| compound | symmetry | case | theory | remark | surface energy [J/m²] |
|---|---|---|---|---|---|
| Cu4OSe | P-43m, No. 215 | (110) face, 13.2 Å film | PBEsol+D3 | doubtful: it includes the strain energy of another functional's geometry | 0.22 |
| CoF4Li | P21/c, No. 14 | (010) face, 9.6 Å film | PBE+U | not the ground state; doubtful: it includes the strain energy of another functional's geometry | 0.51 |
| AlGaPSb | R3m, No. 160 | (11-20) face, 6.1 Å film | PBEsol | - | 0.70 |
| AgCuLa2Si2 | P-6m2, No. 187 | (11-20) face, 8.5 Å film | MACE-MPA-0 (machine-learned potential) | - | 1.03 |
| FeB-type titanium monosilicide | - | (001) face, 10.0 Å film | PET-OMat-S (machine-learned potential) | - | 2.31 |
| tetragonal dimanganese arsenide | P4/nmm, No. 129 | (001) face, 6.3 Å film | PBE | - | 1.13 |
| BrIKRb | P4/mmm, No. 123 | (110) face, 14.1 Å film | PBE+D3(BJ) | - | 0.18 |
| AlAs3Ga2 | Imm2, No. 44 | (010) face, 6.0 Å film | optB88-vdW | doubtful: it includes the strain energy of another functional's geometry | 0.78 |